First-principles data

* low-density a-InGaZnO$_4$ (ρ = 4.75 g/cm³), Ga atom (bonded to 4 O at 1.78 to 1.96 Å), no defects, quench #6: r2SCAN with semicore states (remark: such values missed their lab check; a learned potential made the glass) ⁷¹Ga C_Q -30.8 MHz